## calcite-type AlBO3 (R-3c)
GGA-PBE results
elastic shear modulus: 134.3 GPa
E: 330 GPa

## CrMoB4 (No. 166)
r²SCAN results
elastic shear modulus: 237 GPa
E: 553 GPa

## Sc2RbCl2F5 (No. 139)
r2SCAN+rVV10 results
elastic shear modulus: 20 GPa
E: 49 GPa

## quadruple perovskite Mn7NaO12 (No. 204)
r2SCAN+U results
elastic shear modulus: 84 GPa
E: 222 GPa

## Cs2Tl4Se3 (C2/m)
r2SCAN+rVV10 results
elastic shear modulus: 7 GPa
E: 18 GPa

## BaZnBO3F (No. 174)
r²SCAN results
elastic shear modulus: 32 GPa
E: 86 GPa

## Li2BeF4 (Fd-3m)
r²SCAN results
elastic shear modulus: 56.6 GPa
E: 140 GPa

## sodium cyanamide (No. 12)
GGA-PBE results
elastic shear modulus: 16.8 GPa
E: 44 GPa

## AuNa3K2O4 (No. 12)
r2SCAN+rVV10 results
elastic shear modulus: 15 GPa
E: 41 GPa

## Ga2BaGe2O8 (No. 14)
r2SCAN+rVV10 results
elastic shear modulus: 23 GPa
E: 59 GPa

## TiCuAl (Cmcm), no spin
r²SCAN results
elastic shear modulus: 87 GPa
E: 216 GPa

## Al2VCs2As4 (No. 132)
r2SCAN+rVV10 results
elastic shear modulus: 22.7 GPa
E: 55.5 GPa